Simulation summary

crystalline Nb3MoC4 on amorphous ZrO2 with 7 O/nm² between them / r2SCAN meta-GGA (remark: a learned potential made the glass) / vacuum work function of the separated metal slab 5.610 eV